Computed values

formula & case & method & remark & result \\
\hline
the gas-phase reaction MoOF4 + Si(OCH3)(OSiH3)3 → Mo(OSi(OSiH3)3)(CH3O)F4 & second reactant: a molecular model of a methoxy group; surface modeled: silica & PW6B95-D3(BJ)//ωB97X-D3(BJ) (ωB97X-V for some structures) & not checked against measurements & ΔH$_{rxn}$ at 298 K -36.2 kJ/mol \\
gas-phase proton-transfer reaction Nb(NH$_2$)F$_4$ + NH$_3$ → Nb(NH$_2$)$_2$F$_3$ + HF & - & r2SCAN-D4//ωB97X-D3(BJ) & the same calculation in ωB97M-V missed its lab check on transition metals' reaction enthalpies & ΔH$_{rxn}$ at 298 K 83.5 kJ/mol \\
gas-phase oxidative addition WCp2 + H2S → WHCp2(SH) & - & r2SCAN-D4//ωB97X-D3(BJ) & the same calculation in ωB97M-V missed its lab check on transition metals' reaction enthalpies; strong spin-orbit coupling is left out & ΔH$_{rxn}$ at 298 K -194.0 kJ/mol \\
metathesis reaction ScCl$_3$ + SiF$_4$ → ScCl$_2$F + SiClF$_3$ in the gas phase & - & PBE0-D3(BJ)//ωB97X-D3(BJ) & not checked against measurements & ΔH$_{rxn}$ at 298 K 33.8 kJ/mol \\
the gas-phase silylation HfCl4 + Si2Cl6 → Hf(SiCl3)Cl3 + SiCl4 & - & r2SCAN-D4//ωB97X-D3(BJ) & not checked against measurements; an atom bridges the metal and another atom in the product & ΔH$_{rxn}$ at 298 K 107.5 kJ/mol \\
gas-phase abstraction Ni(CH3COCHCOCH3)2 + NH$_2$ → Ni(CH$_3$C(O)CHC(CH$_2$)O)(CH3COCHCOCH3) + NH$_3$ & acac: acetylacetonate & ωB97M-V//ωB97X-D3(BJ) & this method missed its lab check on transition metals' reaction enthalpies; a ground state's spin is unsure & ΔH$_{rxn}$ at 298 K -53.2 kJ/mol; Gibbs free energy change for the reaction at 100 °C and 1 bar -52.4 kJ/mol; Gibbs free energy change for the reaction at 200 °C and 1 bar -52.4 kJ/mol; Gibbs free energy change for the reaction at 300 °C and 1 bar -52.5 kJ/mol; Gibbs free energy change for the reaction at 400 °C and 1 bar -52.7 kJ/mol \\
the gas-phase protolysis SiCl3F + HCl → SiCl4 + HF & - & PW6B95-D3(BJ)//ωB97X-D3(BJ) & - & ΔH$_{rxn}$ at 298 K 51.3 kJ/mol \\
gas-phase reaction of Ru(CH$_2$CHCHCH$_2$)(CO)$_2$ with SiH$_2$Cl$_2$ giving the oxidative-addition product RuH(CH$_2$CHCHCH$_2$)(SiHCl$_2$)(CO)$_2$ & - & PBE0-D3(BJ)//ωB97X-D3(BJ) & the same calculation in ωB97M-V missed its lab check on transition metals' reaction enthalpies; a species has a lower, rearranged form; the bond is only partly broken in the product & ΔH$_{rxn}$ at 298 K -136.6 kJ/mol \\
gas-phase reaction of RhCl3 with CH4 giving the oxidative-addition product RhH(CH3)Cl3 & - & r2SCAN-D4//ωB97X-D3(BJ) & the same calculation in ωB97M-V missed its lab check on transition metals' reaction enthalpies; a ground state's spin is unsure; a species has a lower, rearranged form; a species is a high-lying triplet, not what would really form & ΔH$_{rxn}$ at 298 K 40.0 kJ/mol \\
Rh(hfac)(CO) + CH$_3$CH$_2$I → Rh(C$_2$H$_5$)(hfac)I(CO) (gas phase, oxidative addition) & hfac: hexafluoroacetylacetonate & PW6B95-D3(BJ)//ωB97X-D3(BJ) & the same calculation in ωB97M-V missed its lab check on transition metals' reaction enthalpies & ΔH$_{rxn}$ at 298 K -157.8 kJ/mol \\
homogeneous gas-phase addition reaction MoO$_2$(acac)2 + SiH$_4$ → Mo(SiH$_3$O)(acac)2(OH) & acac: acetylacetonate & PW6B95-D3(BJ)//ωB97X-D3(BJ) & not checked against measurements & ΔH$_{rxn}$ at 298 K -127.4 kJ/mol \\
vapor-phase conversion of ScBr$_3$ and SiCl$_3$ into ScBr$_2$ and SiBrCl$_3$ by an abstraction mechanism & - & r2SCAN-D4//ωB97X-D3(BJ) & the same calculation in ωB97M-V missed its lab check on transition metals' reaction enthalpies & ΔH$_{rxn}$ at 298 K 79.8 kJ/mol \\
the gas-phase ligand exchange In(CH3)2F + Al(CH3)3 → In(CH3)3 + Al(CH3)2F & - & PBE0-D3(BJ)//ωB97X-D3(BJ) & not checked against measurements & ΔH$_{rxn}$ at 298 K -78.6 kJ/mol \\
metathesis reaction Ni(CH$_2$CHCH$_2$)$_2$ + Ga(CH$_3$)$_3$ → Ni(CH$_2$CHCH$_2$)(CH$_3$) + Ga(CH$_2$CHCH$_2$)(CH$_3$)$_2$ in the gas phase & - & ωB97M-V//ωB97X-D3(BJ) & not checked against measurements & ΔH$_{rxn}$ at 298 K 144.8 kJ/mol; Gibbs free energy change for the reaction at 100 °C and 1 bar 128.5 kJ/mol; Gibbs free energy change for the reaction at 200 °C and 1 bar 124.4 kJ/mol; Gibbs free energy change for the reaction at 300 °C and 1 bar 120.3 kJ/mol; Gibbs free energy change for the reaction at 400 °C and 1 bar 116.2 kJ/mol \\
the gas-phase protolysis Zr(NH2)3Cl + NH3 → Zr(NH2)4 + HCl & - & r2SCAN-D4//ωB97X-D3(BJ) & the same calculation in ωB97M-V missed its lab check on transition metals' reaction enthalpies & ΔH$_{rxn}$ at 298 K 117.2 kJ/mol \\
gas-phase proton-transfer reaction Ti(CH$_3$)Cl$_3$ + CH$_3$OH → Ti(CH$_3$O)(CH$_3$)Cl$_2$ + HCl & - & r2SCAN-D4//ωB97X-D3(BJ) & the same calculation in ωB97M-V missed its lab check on transition metals' reaction enthalpies & ΔH$_{rxn}$ at 298 K -8.1 kJ/mol \\
the gas-phase protolysis InHF2 + H2 → InH2F + HF & - & CCSD(T)//ωB97X-D3(BJ) & - & ΔH$_{rxn}$ at 298 K 43.8 kJ/mol \\
gas-phase formation of MoO(SiCl$_3$)F$_3$ and HF from MoOF$_4$ and SiHCl$_3$ by silylation & - & CCSD(T)//ωB97X-D3(BJ) & not checked against measurements & ΔH$_{rxn}$ at 298 K 91.3 kJ/mol \\
gas-phase ligand exchange Cu(P(CH3)3)(acac) + BH3 → CuH(P(CH3)3) + BH2OC(CH3)(CHC(CH3)(O)) & acac: acetylacetonate & r2SCAN-D4//ωB97X-D3(BJ) & not checked against measurements & ΔH$_{rxn}$ at 298 K -49.9 kJ/mol \\
gas-phase oxidative addition TaHCp2 + H2O → TaH2Cp2(OH) & - & PW6B95-D3(BJ)//ωB97X-D3(BJ) & the same calculation in ωB97M-V missed its lab check on transition metals' reaction enthalpies; strong spin-orbit coupling is left out; the path may end in a higher isomer of the product & ΔH$_{rxn}$ at 298 K -133.4 kJ/mol \\
metathesis reaction WO$_2$Cl$_2$ + In(CH$_3$)$_3$ → WO$_2$(CH$_3$)Cl + In(CH$_3$)$_2$Cl in the gas phase & - & ωB97M-V//ωB97X-D3(BJ) & not checked against measurements & ΔH$_{rxn}$ at 298 K -46.7 kJ/mol; Gibbs free energy change for the reaction at 100 °C and 1 bar -46.2 kJ/mol; Gibbs free energy change for the reaction at 200 °C and 1 bar -46.5 kJ/mol; Gibbs free energy change for the reaction at 300 °C and 1 bar -46.8 kJ/mol; Gibbs free energy change for the reaction at 400 °C and 1 bar -47.1 kJ/mol \\
gas-phase protolysis Ti(N(CH$_3$)$_2$)4 + H$_2$O$_2$ → Ti(N(CH$_3$)$_2$)3(OOH) + HN(CH$_3$)$_2$ & - & r2SCAN-D4//ωB97X-D3(BJ) & the same calculation in ωB97M-V missed its lab check on transition metals' reaction enthalpies & ΔH$_{rxn}$ at 298 K -78.4 kJ/mol \\
gas-phase proton-transfer reaction RhF$_6$ + CH$_3$CH$_2$OH → Rh(CH$_3$CH$_2$O)F$_5$ + HF & - & ωB97M-V//ωB97X-D3(BJ) & this method missed its lab check on transition metals' reaction enthalpies; spin-contaminated; a ground state's spin is unsure; a species has a lower, rearranged form & ΔH$_{rxn}$ at 298 K -151.7 kJ/mol; Gibbs free energy change for the reaction at 100 °C and 1 bar -151.8 kJ/mol; Gibbs free energy change for the reaction at 200 °C and 1 bar -151.7 kJ/mol; Gibbs free energy change for the reaction at 300 °C and 1 bar -151.8 kJ/mol; Gibbs free energy change for the reaction at 400 °C and 1 bar -152.0 kJ/mol \\
gas-phase abstraction Ir(EtCp)(CO)2 + H → Ir(cyclo[C(CH2CH2)CHCHCHCH])(CO)2 + H2 & - & r2SCAN-D4//ωB97X-D3(BJ) & the same calculation in ωB97M-V missed its lab check on transition metals' reaction enthalpies & ΔH$_{rxn}$ at 298 K -25.9 kJ/mol \\
metathesis reaction TiH$_3$Br + BH$_3$ → TiH$_4$ + BH$_2$Br in the gas phase & - & PW6B95-D3(BJ)//ωB97X-D3(BJ) & not checked against measurements & ΔH$_{rxn}$ at 298 K 122.7 kJ/mol \\
the gas-phase protolysis MoBr4 + HCl → MoBr3Cl + HBr & - & PW6B95-D3(BJ)//ωB97X-D3(BJ) & the same calculation in ωB97M-V missed its lab check on transition metals' reaction enthalpies & ΔH$_{rxn}$ at 298 K 8.5 kJ/mol \\
gas-phase ligand exchange Ru(Me-amd)2(CO)2 + AlCl3 → Ru(Me-amd)Cl(CO)2 + Al(Me-amd)Cl2 & Me-amd: N,N'-dimethylacetamidinate & PBE0-D3(BJ)//ωB97X-D3(BJ) (ωB97X-V for some structures) & not checked against measurements & ΔH$_{rxn}$ at 298 K -45.2 kJ/mol \\
metathesis reaction RuOF$_4$ + SiH$_2$I$_2$ → RuOF$_3$I + SiH$_2$FI in the gas phase & - & r2SCAN-D4//ωB97X-D3(BJ) & not checked against measurements & ΔH$_{rxn}$ at 298 K -124.1 kJ/mol \\
gas-phase oxidative addition of SiH$_2$Cl$_2$ at Rh(hfac)(CO) to form RhH(SiHCl$_2$)(hfac)(CO) & hfac: hexafluoroacetylacetonate & ωB97M-V//ωB97X-D3(BJ) & this method missed its lab check on transition metals' reaction enthalpies & ΔH$_{rxn}$ at 298 K -173.7 kJ/mol; Gibbs free energy change for the reaction at 100 °C and 1 bar -106.3 kJ/mol; Gibbs free energy change for the reaction at 200 °C and 1 bar -87.3 kJ/mol; Gibbs free energy change for the reaction at 300 °C and 1 bar -68.4 kJ/mol; Gibbs free energy change for the reaction at 400 °C and 1 bar -49.5 kJ/mol \\
the gas-phase oxidative addition Ir(hfac)(CO) + CH3CH2I → Ir(C2H5)(hfac)I(CO) & hfac: hexafluoroacetylacetonate & PW6B95-D3(BJ)//ωB97X-D3(BJ) & the same calculation in ωB97M-V missed its lab check on transition metals' reaction enthalpies & ΔH$_{rxn}$ at 298 K -231.6 kJ/mol \\
reaction WOCl$_4$ + CH$_3$CH(CH$_3$)OH → WO(CH$_3$CH(CH$_3$)O)Cl$_3$ + HCl in the gas phase & - & r2SCAN-D4//ωB97X-D3(BJ) & the same calculation in ωB97M-V missed its lab check on transition metals' reaction enthalpies & ΔH$_{rxn}$ at 298 K -38.7 kJ/mol \\
gas-phase proton-transfer reaction IrCl(CO)3 + HI → IrI(CO)3 + HCl & - & PW6B95-D3(BJ)//ωB97X-D3(BJ) & the same calculation in ωB97M-V missed its lab check on transition metals' reaction enthalpies & ΔH$_{rxn}$ at 298 K -36.5 kJ/mol \\